Crystal  Case  Method  Transition-state imaginary-mode wavenumber with immobile slab atoms, sign dropped [cm-1]  Bader charge on the adsorbate in the transition state (net) [e]  ΔE_ZPE‡ for the forward reaction [eV]
reaction Ni(CO)₄* → Ni(CO)₃* + CO* on Al/Ni-terminated NiAl(110) precovered with 5.3 CH₃ per nm²  0.94 nm² cell  rev-vdW-DF2  26  -1.13  0.00